Q: What does r2SCAN meta-GGA give for interstitial O near the interface of amorphous Al2O3 on amorphous In3GaZn2O8 (3.6 Å into the amorphous Al2O3 from interface 1, bonded to 1 Al + 1 In + 1 O at charge +1, bonded to 3 Al at charge -2) (remark: one site in one model; one charge is only metastable; the glass itself may hold the carrier; its depth differs with its charge; the same calculation in HSE06 missed its lab check)?
A: The +1/0 trap level above the valence band edge of amorphous In₃GaZn₂O₈ is -0.05 eV.

Q: What does HSE06 hybrid DFT give for defect complex of an oxygen vacancy and an added nitrogen atom near the a-HfO₂/a-In₃GaZn₂O₈ heterointerface (a-In₃GaZn₂O₈ side of interface 1, d = 0.5 Å) (remark: one site in one model; a metastable level; the glass itself may hold the carrier; the defect moves or rebonds away from this site; includes a wider rearrangement of the stack; this method missed its lab check)?
A: The +3/+2 trap level above the valence band edge of amorphous In₃GaZn₂O₈ is 1.65 eV.